Al(CH3)3* → Al(CH3)2* + CH3* on Al/Rh-terminated RhAl(110) / harmonic transition-state theory on r2SCAN+rVV10//rev-vdW-DF2 (remark: the same calculation in rev-vdW-DF2 missed its lab check on barriers) / log10 of the forward rate constant in s⁻¹ (200 °C): 13.0 / log10 of the forward rate constant in s⁻¹ (300 °C): 13.1 / log10 of the forward rate constant in s⁻¹ (400 °C): 13.1 / log10 of the backward rate constant in s⁻¹ (300 °C, per site at unit coverages): 10.5 / log10 of the reaction probability per collision from the gas (300 °C): 0.0
near-interface V_N, SiO2 on the polar faces of GaN, 3.9 Å into the GaN from interface 1, the Ga face, (0001), of GaN against SiO2, total charge +2, reaction: H in the N vacancy → the vacancy + H on a nearby anion / HSE06 + transition-state theory with a kT/h prefactor (remark: one path at one site in one model; not checked against measurements) / log10 of the zero-point-corrected forward rate per second (at 125 °C): -15.3 / log10 of the zero-point-corrected forward rate per second (at 400 °C): -3.5 / log10 of the zero-point-corrected reverse rate per second (at 125 °C): -1.8 / log10 of the zero-point-corrected reverse rate per second (at 400 °C): 4.4
the gas-phase reaction Zn(OAc)2 → Zn(OAc) + OAc / a collision-limit estimate on ωB97M-V//PBE0-D3(BJ) (remark: not checked against measurements) / log10 of an upper bound on the high-pressure rate constant in s⁻¹ (200 °C): -28.7 / log10 of an upper bound on the high-pressure rate constant in s⁻¹ (300 °C): -20.2 / log10 of an upper bound on the high-pressure rate constant in s⁻¹ (400 °C): -14.2
gas-phase elimination of an atomic chlorine anion from SnClI2⁻ to leave SnI2 / ωB97M-V//ωB97X-D3(BJ) (remark: not checked against measurements) / dissociation energy at 0 K: 2.51 eV
amorphous 4:1:1 indium-gallium-zinc oxide, In atom (with a share of the trapped electrons; neighbours O at 2.10, 2.16, 2.23 and 2.34 Å; nearest metal In at 2.74 Å; 4.59 Å from the defect) at interstitial H (charge -1; as a hydroxyl; nearest metals Ga at 2.5 Å, In at 2.6 Å, In at 2.7 Å, Ga at 2.8 Å and In at 3.1 Å) / r²SCAN (remark: a learned potential made the glass; metals trap two of the electrons, and in HSE06 such forms are almost never as stable as charge +1; includes a lasting rearrangement of the glass) / gain of s electrons in the atom's sphere (relative to the same atom without the defect): 0.12
diamond-cubic germanium, substitutional lithium dopant (Li_Ge), q = -1, 2 unpaired spins / HSE06 (remark: rough, as its electronic state depends on the k-points; rough, as an atom is too loosely held to be harmonic) / on-site force constant of Li (softest direction): 3.8 eV/Å² / on-site force constant of Li (intermediate direction): 3.8 eV/Å² / on-site force constant of Li (stiffest direction): 5.7 eV/Å²
gaseous AlOBr⁻, doublet, anion of: bromooxoaluminium / ωB97X-D3(BJ) / harmonic wavenumber (mode 1 of 3 in ascending order): 169 cm-1 / harmonic wavenumber (mode 2 of 3 in ascending order): 309 cm-1 / harmonic wavenumber (mode 3 of 3 in ascending order): 992 cm-1
Σ25 (534)[11-2] symmetric tilt grain boundary in diamond-cubic Si / PBEsol (remark: not checked against measurements) / work of separation: 2.49 J/m²